{"formula": "gaseous Zr(SiH3)(OMe)3", "case": "name: trimethoxo(silyl)zirconium", "xc": "ωB97M-V//ωB97X-D3(BJ)", "remark": "not checked against measurements", "ionisation energy (vertical) [eV]": 8.50, "AIE [eV]": 7.77, "EA_ad [eV]": 0.11, "anion vertical detachment energy [eV]": 1.05}
{"formula": "C-doped polar orthorhombic HfO2 (Pca2₁) with C on 3.12% of cation sites", "case": "zero stress, single Hf31CO64 SQS, homogeneous polarization switching via the tetragonal phase", "xc": "LDA", "remark": "not checked against measurements; the tetragonal structure is distorted", "activation barrier for ferroelectric switching [meV per formula unit]": 96.2, "total energy change on polarization reversal with the dopant configuration frozen [meV per formula unit]": 0.0, "half of the polarisation reversal 2P_s along the c-axis [μC/cm2]": 54.3}
{"formula": "NH2(a) + O(a) → NH(a) + OH(a) on Al3Ti(110) (Al-terminated)", "xc": "RPBE//rev-vdW-DF2", "remark": "not checked against measurements", "reaction energy E_rxn, non-interacting separate adsorbates [eV]": 0.55}
{"formula": "gas-phase abstraction from MoF6 by atomic hydrogen to form MoF5 and HF", "xc": "transition-state theory with Eckart tunneling on ωB97M-V//ωB97X-D3(BJ)", "remark": "not checked against measurements", "log10 of the high-pressure-limit rate constant (cm³ molecule⁻¹ s⁻¹) at 100 °C": -14.2, "log10 of the high-pressure-limit rate constant (cm³ molecule⁻¹ s⁻¹) at 200 °C": -13.3, "log10 of the high-pressure-limit rate constant (cm³ molecule⁻¹ s⁻¹) at 300 °C": -12.6, "log10 of the high-pressure-limit rate constant (cm³ molecule⁻¹ s⁻¹) at 400 °C": -12.1}
{"formula": "amorphous InGaZnO4", "case": "O atom (neighbours Zn at 1.89 Å (which has 4 O), In at 2.14 Å (6 O), Zn at 2.20 Å (5 O), In at 2.21 Å (6 O)), defect-free, quenched sample 3", "xc": "r²SCAN", "remark": "not checked against measurements; a learned potential made the glass", "initial-state O 1s core-level shift (CLS) from the mean O binding energy in the defect-free film [eV]": -0.51}
{"formula": "atomic Cl adsorbed on fluorinated bixbyite Y2O3(111), with 9.3 F per nm²", "case": "coverage 0.52 per nm²", "xc": "r²SCAN+rVV10", "remark": "a self-trapped state could be lower; the gap nearly closes, so it's sensitive to the cell and method; one of several forms of this termination", "shortest adsorbate–surface Cl–Y distance [angstrom]": 2.59}
{"formula": "BPSG oxide with atomic ratios B/Si = 3/14 and P/Si = 2/14 (simulation cell Si28B6P4O75)", "case": "one H2O molecule, at rest in the lowest-energy site of one cell, centered 1.93 Å from the nearest atom of the pristine glass, shortest contact H–O 1.44 Å", "xc": "r²SCAN+rVV10", "remark": "the glass is a bond-switching model", "harmonic vibrational frequency of the guest's highest mode with the glass atoms frozen [cm⁻¹]": 3020, "2nd highest harmonic frequency of the guest (host atoms fixed) [cm⁻¹]": 2720, "3rd highest guest harmonic frequency in the frozen-host approximation [cm⁻¹]": 1630, "4th highest harmonic vibrational wavenumber of the guest in the rigid glass [cm⁻¹]": 1190, "5th highest harmonic vibrational wavenumber of the guest in the rigid glass [cm⁻¹]": 1020, "6th highest harmonic vibrational wavenumber of the guest in the rigid glass [cm⁻¹]": 670}
{"formula": "zinc blende SiGe", "sg": "No. 216", "case": "(H_i–Ga_Si) defect complex, alloy with ordered site occupancies, energetically preferred defect structure taken separately for each charge", "xc": "DD-r²SCAN", "remark": "the pair may not be bound; not checked against measurements", "min eig(Pij), elastic dipole tensor, q = -2, EF − E_VBM = 0 (positive for expansion) [eV]": 1.8, "intermediate principal value of the elastic dipole tensor (positive = expansive) for charge state -2, Fermi level at the VBM [eV]": 3.7, "largest elastic dipole eigenvalue at charge -2, Fermi energy at the valence-band maximum (positive if the lattice expands) [eV]": 3.8}
{"formula": "alpha-gallium nitride", "case": "(V_N–As_N) defect complex, charge -1, atom: Ga with 2 N at 1.99 Å, 1 As at 2.33 Å and 1 Ga at 2.46 Å, 1.7 Å from the defect", "xc": "HSE06 ΔSCF on r²SCAN geometries", "remark": "such values missed their lab check, which had only other elements", "change in gallium 2p binding energy from its perfect-crystal value [eV]": -0.95}
{"formula": "ionizing collision of an electron with a free SiHClBrI molecule producing SiHClBr + I⁺ + 2e", "xc": "ωB97M-V//ωB97X-D3(BJ)", "remark": "not checked against measurements", "thermodynamic threshold energy at 0 K [eV]": 13.40}
{"formula": "SrTiO3 crystallized in a perovskite lattice", "case": "Cc-phase film, (111) orientation, epitaxially clamped to SrIrO3", "xc": "PBEsol", "remark": "not checked against measurements; its symmetry isn't settled", "lowest zone-centre optical mode frequency (20-atom cell, LO–TO splitting neglected) [cm⁻¹]": 27, "highest Γ-point optical phonon frequency (20-atom cell, without LO-TO splitting) [cm⁻¹]": 811}
{"formula": "OH-terminated amorphous Ta2O5 (4.7 OH nm⁻²)", "case": "reaction O-H* + Hf(MeCp)2Me(OMe) → O-Hf(MeCp)2Me* + MeOH (Hf(MeCp)2Me(OMe) = methoxo(methyl)bis(methylcyclopentadienyl)hafnium), 1.27 nm² supercell", "xc": "r²SCAN+rVV10", "remark": "not checked against measurements; one patch of a glass that a learned potential made; the slab has a lower form", "ΔE, separated reactants → adsorbed products [eV]": -1.38, "ΔE, separated reactants → separated products [eV]": -1.21, "desorption energy of the gaseous by-product [eV]": 0.17}
{"formula": "gas-phase dissociative electron attachment e⁻ + C5Me5H → C5Me5⁻ + H", "case": "parent molecule: pentamethylcyclopentadiene", "xc": "r²SCAN-D4//ωB97X-D3(BJ)", "remark": "not checked against measurements", "thermodynamic threshold energy at 0 K [eV]": 1.90}
{"formula": "silicon-rich hydrogenated amorphous silicon nitride (SiN:H) with 13% H (modelled as Si52N56H16)", "case": "reaction Si-N + H2 → Si-H + H-N of one molecule with one Si-N bond, at one 1.71 Å bond picked as typical, with the attacked Si bonded to 4 N, and the leaving N to 3 Si at angles of 105° and 117° to the bond, in the product", "xc": "r²SCAN+rVV10", "remark": "the glass is a bond-switching model; the attacked bond doesn't fully break", "distance between the attacked Si and the leaving N [angstrom]": 1.86, "Si(attacked)–H(attacking, from the molecule) distance [angstrom]": 1.53, "d(H_attacking–H_transferred) [angstrom]": 2.29, "N···H distance (leaving atom to transferred atom) [angstrom]": 1.03}
{"formula": "noncrystalline SiO2 with a surface Si-CH3 concentration of 4.1 per nm²", "case": "tricarbonyl(trimethylenemethane)ruthenium adsorbed, 1.45 nm² supercell", "xc": "HSE06-D3(BJ)//r²SCAN+rVV10", "remark": "not checked against measurements; one patch of a glass that a learned potential made; the slab may have a lower form", "molecular adsorption energy (negative if bound) [eV]": -0.63}
{"formula": "Sr7Au3", "sg": "P63mc", "case": "r2SCAN structure", "xc": "PBEsol", "specific Sharvin conductance, (0001) plane [×10¹⁵ S/m²]": 0.190, "specific Sharvin conductance, (10-10) plane [×10¹⁵ S/m²]": 0.175, "specific Sharvin conductance, (11-20) plane [×10¹⁵ S/m²]": 0.176, "specific Sharvin conductance, (10-11) plane [×10¹⁵ S/m²]": 0.182}
{"formula": "native oxide of molybdenum, modeled as amorphous MoO3 with 4.1 OH per nm²", "case": "reaction O-[C3H9Si]* + Hf(NMe2)4 → O-Hf(NMe2)3* + [C3H9Si]NMe2 (Hf(NMe2)4 = tetrakis(dimethylamido)hafnium) at a full inhibitor layer of (dimethylamino)trimethylsilane (bound by SiMe3(NMe2) + H* → SiC3H9* + C2H7N; 2.7 per nm²), less one molecule per cell,, cell footprint 1.46 nm², gas pressure set to 10 Pa", "xc": "transition-state theory on optB88-vdW//r²SCAN+rVV10", "remark": "not checked against measurements; from a constrained structure, not a true saddle; its electronic state is in doubt; may be too low, as electrons probably enter the slab's coarsely sampled conduction band; one patch of a glass that a learned potential made; with estimated vibrations", "log10 of the rate constant from the adsorbed state in s⁻¹ at 250 °C": -16.3}
{"formula": "Ca–Pd pair (neutral atoms, isolated)", "case": "lowest electronic state found, classical scattering, repulsive part of the potential, vs. center-of-mass energy", "xc": "scalar-relativistic LDA", "remark": "not checked against measurements", "diffusion cross-section Q⁽¹⁾ at E = 100 eV [Å²]": 3.81, "diffusion cross-section Q⁽¹⁾ at E = 300 eV [Å²]": 2.41, "diffusion cross-section Q⁽¹⁾ at E = 1000 eV [Å²]": 1.34, "diffusion cross-section Q⁽¹⁾ at E = 3000 eV [Å²]": 0.671}
{"formula": "Sb-doped Si (Fd-3m, 3.9×10²⁰ cm⁻³, 0.781 at.% substitutional Sb)", "case": "periodic dopants in the neutral charge state, lattice vectors of the r2SCAN-relaxed undoped host, spin-orbit effects omitted", "xc": "r²SCAN", "remark": "not checked against measurements", "host-core-aligned shift of the valence band maximum (VBM) with doping [eV]": -0.021, "remaining spectral weight at the top of the valence band [%]": 100, "Sb share of the VB edge [%]": 1.4, "energy shift of the bottom of the conduction band on doping, with the cores of the host atoms lined up [eV]": -0.034, "unfolded spectral weight of the conduction band minimum [%]": 99, "fraction of the conduction band edge state on antimony [%]": 2.8}
{"formula": "gaseous InH3(NH3)", "case": "name: amminetrihydridoindium", "xc": "ωB97M-V without VV10//ωB97X-D3(BJ)", "remark": "not checked against measurements", "α_iso (static, electronic) [Å^3]": 8.30}
{"formula": "CH4 on the Si(100)-(2×1):F surface, one F on every dimer atom", "case": "molecularly adsorbed at 0.85 per nm²", "xc": "rev-vdW-DF2//r²SCAN+rVV10", "remark": "not checked against measurements", "binding energy to the surface (negative if bound) [eV]": -0.10}
{"formula": "Sc2RuIn", "sg": "No. 123", "xc": "RPBE + Boltzmann transport with electron-phonon scattering", "remark": "the same calculation in r2SCAN missed its lab check on Hall coefficients for a constant mean free path", "ordinary low-field Hall coefficient RH for B ∥ a at 295 K (negative for electrons) [×10⁻¹⁰ m³/C]": 3.13, "RH (ordinary, B → 0, B ∥ c, T = 295 K, negative if electron-like) [×10⁻¹⁰ m³/C]": 7.49, "ordinary Hall effect (OHE) coefficient averaged over orientations at 295 K (weak field, negative for electrons) [×10⁻¹⁰ m³/C]": 4.58, "Hall mobility μH limited by electron-phonon scattering (T = 295 K, from orientationally averaged quantities) [cm² V⁻¹ s⁻¹]": 32}
{"formula": "gas-phase reaction AlH2Cp → AlH + CpH", "xc": "RPBE//PBE0-D3(BJ)", "remark": "the same calculation in ωB97M-V missed its lab check", "ΔrH(298 K) [kJ mol⁻¹]": 171.0}
{"formula": "an intermediate of the gas-phase ligand exchange YCl3 + BH3 → YHCl2 + BH2Cl", "case": "singlet, with both the old and the new bonds", "xc": "ωB97X-D3(BJ)", "B-Cl internuclear distance for the bond formed in going from reactants to products [angstrom]": 1.98, "B-Cl Mayer bond order (bond formed by the reaction)": 0.72}
{"formula": "one N atom on free-standing pristine graphene", "xc": "HSE06-D3(BJ) on r²SCAN+rVV10 geometries", "remark": "r2SCAN+rVV10 missed the one such barrier measured; bonds of the sheet break open; the atom probably desorbs more easily than it passes; partly strain, at r2SCAN+rVV10's lattice constant", "barrier height for translocation through the sheet starting from where it lands [eV]": 4.56}
{"formula": "Σ3 (111)[1-10] symmetric tilt CSL boundary in CsCl-type IrAl with Ir substituted by S", "case": "Γ = 1/0.62 atoms/nm²", "xc": "RPBE", "remark": "not checked against measurements; the fracture surfaces are metastable", "Rice-Wang change in cleavage work per impurity atom (negative when embrittling), impurity at its minimum-energy site on either cleaved surface [eV]": -3.36}
{"formula": "a-Si3N4 slab terminated by NH2 (4.3 nm⁻²) and NH (4.3 nm⁻²)", "case": "MoCl5 adsorbed on a full inhibitor layer of benzotriazole (bound by benzotriazole + NH2* → C6H4N3* + NH3; 3.4 per nm²), cell footprint 1.16 nm², gas pressure set to 10 Pa", "xc": "transition-state theory on rev-vdW-DF2//r²SCAN+rVV10", "remark": "not checked against measurements; one patch of a glass that a learned potential made; the slab has a lower form; with estimated vibrations", "log10(equilibrium coverage) of the molecularly adsorbed species at 400 °C, as a fraction of sites and with reactions neglected": -8.7}
{"formula": "free-standing (100) slab of polar orthorhombic (Pca21) HfO2 with 6 cation layers", "case": "polar c axis, 1 O replaced with Cl (2 Cl per O) on each face of a 25 Å² surface cell", "xc": "one-shot HSE06 on r²SCAN+rVV10 orbitals and geometries", "remark": "not checked against measurements; the k-mesh can miss a band edge", "χ (bulk CBM, two-surface average) [eV]": 3.15}
{"formula": "the gas-phase dissociative ionization e⁻ + CuCp(SMe2) → Cu(SMe2)⁺ + Cp + 2 e⁻", "xc": "B2GP-PLYP-D3(BJ)//ωB97X-D3(BJ)", "remark": "not checked against measurements", "thermodynamic threshold energy at 0 K [eV]": 9.16}
{"formula": "WS2 (2H polytype, P63/mmc) containing 7.7×10²⁰ Nb atoms per cm³ on 4.17% of its W lattice sites", "case": "bulk layered structure, periodically repeated neutral impurities, r2SCAN+rVV10 lattice of the pure host, spin-orbit coupling not included", "xc": "HSE06 on r²SCAN+rVV10 geometries", "remark": "not checked against measurements", "rms hole–impurity matrix element times supercell volume at momentum transfer 0.66 Å⁻¹, 0.67 eV from the band edge [eV Å³]": 89}
{"formula": "gaseous FeCl(CO)4", "case": "name: tetracarbonylchloroiron", "xc": "B2GP-PLYP-D3(BJ)//ωB97X-D3(BJ)", "remark": "not checked against measurements; the double hybrid and the other functionals disagree", "vertical first electron affinity [eV]": 2.90, "EA_ad [eV]": 3.83, "anion vertical detachment energy [eV]": 4.55}
{"formula": "gas-phase dissociative ionization e⁻ + AlMeI → AlI + CH3⁺ + 2 e⁻", "xc": "B2GP-PLYP-D3(BJ)//ωB97X-D3(BJ)", "remark": "not checked against measurements", "thermodynamic threshold energy at 0 K [eV]": 11.26}